Calculated properties

formula & space group & theory & remark & softest optical mode frequency at q = 0 (negative if unstable) [cm-1] \\
\hline
CaSF6 & C2 & PET-MAD-S 1.6+D3(BJ) (machine-learned potential) & doubtful: it relaxed to a cell whose proportions differ from the given one's by over 8% & 71.47 \\